First-principles data

Q: What does GFN1-xTB (tight binding) give for SnSi6C3 (space group Cm) (P = 6 GPa)?
A: The cell volume per atom is 13.7 A^3/atom.

Task: estimate the DFT (PBEsol) result for the cobalt silver indium antimonide CoAgInSb (space group Pmn21) (lattice parameters set to CoAgAlSb values).
Answer: density of states within about 0.2 eV of the Fermi energy 0.542 states/eV per atom

Q: What does WC give for trigonal Te?
A: The calculated band-gap energy is 0.15 eV.
In the lab, Te (P3121) shows a band gap of 0.33 eV (0 K).

Task: estimate the DFT (PBEsol) result for C49 TiSi2 (space group Cmcm) (+1.5% strain applied along the [010] axis).
Answer: density of states within about 0.2 eV of the Fermi energy 0.263 states/eV per atom, energy relative to the unstrained structure 1.627 meV/atom and uniaxial normal stress (compression negative) 2.721 GPa

Task: estimate the DFT (PBEsol) result for Li2AsCl (space group P-6m2).
Answer: lattice constant a 3.799 angstrom, unit-cell parameter c 11.67 angstrom, density 2.828 g/cm^3, average distance from each atom to its closest neighbor 2.524 angstrom, shortest As nearest-neighbour distance 2.282 angstrom and first-shell As bond distance (max.) 2.757 angstrom

Q: What does optB88-vdW give for Ti2Nb3CN4 (space group Immm) (+2.4% equibiaxial strain in (010))?
A: The density of states within about 0.2 eV of the Fermi energy is 0.426 states/eV per atom.

Task: estimate the DFT (PBE) result for ordered Ge0.375Si0.625 (space group Pm).
Answer: formation energy per atom 0.02 eV atom⁻¹

Task: estimate the PW91 result for PtZn3Se3Te (space group P4/mmm) (remark: doubtful).
Answer: density of states within about 0.2 eV of the Fermi energy 0.274 states/eV per atom

Task: estimate the DFT (PBEsol) result for the Sc-Zr-V-Mn compound ScZrVMn (space group Pmmm) (+4.5% [100]/[010] shear strain) (remark: not the ground state).
Answer: average distance from each atom to its closest neighbor 2.712 angstrom, shortest Mn nearest-neighbour distance 2.712 angstrom and first-shell Mn bond distance (max.) 2.831 angstrom

Task: estimate the DFT (PBEsol) result for Na4TiP2O9 (space group Cmme) (+1% strain applied along the [001] axis) (remark: without LO-TO splitting).
Answer: top zone-centre optical mode 1153 cm^-1

Q: What does PET-MAD-S 1.6 (machine-learned potential) give for a 2D sheet of tantalum platinum sulfide TaPtS4 (biaxial in-plane strain ε = +3%)?
A: The energy relative to the unstrained structure is 15.22 meV/atom and the average in-plane stress σ_2D (+ tensile, − compressive) is 2.182 N/m.

Task: estimate the MACE-MPA-0 (machine-learned potential) result for the zirconium iron bismuth telluride Zr2FeBiTe2 (space group P-4m2).
Answer: cell volume per atom 23.0 A^3/atom